Simulation summary

Compound & System & Method & Remark & Result \\
\hline
amorphous mixed oxide of indium, gallium and zinc in the atomic proportions 1:3:2 & random O atom, in the absence of defects & r²SCAN with a full core hole & such values missed their lab check; a learned potential made the glass & E_centroid (O K-edge XAS, 528–548 eV, 1 eV broadening, calibrated to expt. ZnO peak, avg. of 64 sites) 538.68 eV; centre of gravity of the oxygen K-edge X-ray absorption from 528 to 548 eV, with 1 eV broadening and the energy scale set by the measured ZnO peak, smallest of 64 site values 538.20 eV; centre of gravity of the oxygen K-edge X-ray absorption from 528 to 548 eV, with 1 eV broadening and the energy scale set by the measured ZnO peak, largest of 64 site values 539.36 eV; 1σ(E_centroid) for O K-edge XAS over 64 sites 0.23 eV; mean O K-edge absorption centroid energy of the 17 O atoms bonded to 2 Ga and 1 Zn (window 528–548 eV, broadening 1 eV, energy scale calibrated to the measured peak of ZnO) 538.75 eV; 7-site mean of the normalised first moment M1/M0 of the O K-edge XAS for absorbers bonded to 3 Ga (528–548 eV integration window, 1 eV broadening, calibrated against the measured ZnO peak) 538.78 eV \\
amorphous mixed oxide of indium, gallium and zinc in the atomic proportions 1:4:1 & random O atom, in the absence of defects & r²SCAN with a full core hole & such values missed their lab check; a learned potential made the glass & centre of gravity of the oxygen K-edge absorption spectrum over 528–548 eV, with 1 eV broadening and calibration to the measured peak of ZnO, averaged across the 3 sites with 1 In, 2 Ga and 1 Zn as bonded neighbours 538.59 eV; centre of gravity of the oxygen K-edge absorption spectrum over 528–548 eV, with 1 eV broadening and calibration to the measured peak of ZnO, averaged across the 4 sites with 1 In, 1 Ga and 1 Zn as bonded neighbours 538.63 eV \\
amorphous mixed oxide of indium, gallium and zinc in the atomic proportions 10:1:1 & O atom (of those within 4 Å) whose 1s level changes most at an O vacancy (charge 0) & r²SCAN with a full core hole & such values missed their lab check; a learned potential made the glass; some sites may ionize in a larger cell; some sites aren't minima in HSE06; some sites include a lasting rearrangement of the glass & 6-site mean of the normalised first moment M1/M0 of the O K-edge XAS for absorbers bonded to 3 In (528–548 eV integration window, 1 eV broadening, calibrated against the measured ZnO peak) 538.12 eV; 8-site mean of the normalised first moment M1/M0 of the O K-edge XAS for absorbers bonded to 4 In (528–548 eV integration window, 1 eV broadening, calibrated against the measured ZnO peak) 538.11 eV; ΔE_onset at the O K absorption edge (same atom, with defect minus without), mean over 26 sites -0.40 eV; minimum signed shift among 26 sites of the O K-edge NEXAFS onset from that of the same atom in the defect-free cell -0.84 eV; O K-edge absorption onset shift relative to the same atom without the defect, maximum over 26 sites 0.23 eV; 1σ spread in the O K-edge onset shift across 26 sites 0.24 eV \\
amorphous mixed oxide of indium, gallium and zinc in the atomic proportions 2:1:2 & random O atom, in the absence of defects & r²SCAN with half a core hole & such values missed their lab check; a learned potential made the glass & E_centroid (O K-edge XAS, 528–548 eV, 1 eV broadening, calibrated to expt. ZnO peak, avg. of 56 sites) 538.73 eV; centre of gravity of the oxygen K-edge X-ray absorption from 528 to 548 eV, with 1 eV broadening and the energy scale set by the measured ZnO peak, smallest of 56 site values 538.05 eV; centre of gravity of the oxygen K-edge X-ray absorption from 528 to 548 eV, with 1 eV broadening and the energy scale set by the measured ZnO peak, largest of 56 site values 539.51 eV; 1σ(E_centroid) for O K-edge XAS over 56 sites 0.35 eV; mean O K-edge absorption centroid energy of the 5 O atoms bonded to 2 Ga and 1 Zn (window 528–548 eV, broadening 1 eV, energy scale calibrated to the measured peak of ZnO) 539.17 eV \\
amorphous In-Ga oxide (In:Ga = 3:1) & O atom (of those within 4 Å) whose 1s level changes most at an O vacancy (charge 0) & r²SCAN with half a core hole & such values missed their lab check; a learned potential made the glass; some sites may ionize in a larger cell; some sites aren't minima in HSE06; some sites include a lasting rearrangement of the glass & 5-site mean of the normalised first moment M1/M0 of the O K-edge XAS for absorbers bonded to 4 In (528–548 eV integration window, 1 eV broadening, calibrated against the measured ZnO peak) 537.97 eV; mean O K-edge absorption centroid energy of the 3 O atoms bonded to 1 In and 2 Ga (window 528–548 eV, broadening 1 eV, energy scale calibrated to the measured peak of ZnO) 539.13 eV; ΔE_onset at the O K absorption edge (same atom, with defect minus without), mean over 28 sites -0.43 eV; minimum signed shift among 28 sites of the O K-edge NEXAFS onset from that of the same atom in the defect-free cell -1.16 eV; O K-edge absorption onset shift relative to the same atom without the defect, maximum over 28 sites 0.55 eV; 1σ spread in the O K-edge onset shift across 28 sites 0.37 eV \\
a-In-Ga-O (cation ratio In:Ga = 1:5) & O atom (of those within 4 Å) whose 1s level changes most at an O vacancy (charge +2) & LAK with a full core hole on r²SCAN geometries & such values missed their lab check; a learned potential made the glass; some sites aren't minima in HSE06; most sites include a lasting rearrangement of the glass & 4-site mean of the normalised first moment M1/M0 of the O K-edge XAS for absorbers bonded to 2 Ga (528–548 eV integration window, 1 eV broadening, calibrated against the measured ZnO peak) 538.39 eV; 20-site mean of the normalised first moment M1/M0 of the O K-edge XAS for absorbers bonded to 3 Ga (528–548 eV integration window, 1 eV broadening, calibrated against the measured ZnO peak) 538.63 eV; mean O K-edge absorption centroid energy of the 4 O atoms bonded to 2 In and 2 Ga (window 528–548 eV, broadening 1 eV, energy scale calibrated to the measured peak of ZnO) 538.45 eV; mean O K-edge absorption centroid energy of the 6 O atoms bonded to 1 In and 2 Ga (window 528–548 eV, broadening 1 eV, energy scale calibrated to the measured peak of ZnO) 538.61 eV; ΔE_onset at the O K absorption edge (same atom, with defect minus without), mean over 38 sites -0.11 eV; minimum signed shift among 38 sites of the O K-edge NEXAFS onset from that of the same atom in the defect-free cell -2.09 eV \\
amorphous mixed oxide of indium, gallium and zinc in the atomic proportions 1:2:1 & O atom (of those within 4 Å) whose 1s level changes most at an O vacancy (charge +2) & r²SCAN with half a core hole & such values missed their lab check; a learned potential made the glass; some sites aren't minima in HSE06; some sites include a lasting rearrangement of the glass & mean O K-edge absorption centroid energy of the 3 O atoms bonded to 1 In and 2 Ga (window 528–548 eV, broadening 1 eV, energy scale calibrated to the measured peak of ZnO) 538.71 eV; centre of gravity of the oxygen K-edge absorption spectrum over 528–548 eV, with 1 eV broadening and calibration to the measured peak of ZnO, averaged across the 4 sites with 1 In, 2 Ga and 1 Zn as bonded neighbours 538.71 eV; ΔE_onset at the O K absorption edge (same atom, with defect minus without), mean over 34 sites -0.25 eV; minimum signed shift among 34 sites of the O K-edge NEXAFS onset from that of the same atom in the defect-free cell -1.58 eV; O K-edge absorption onset shift relative to the same atom without the defect, maximum over 34 sites 0.65 eV; 1σ spread in the O K-edge onset shift across 34 sites 0.47 eV \\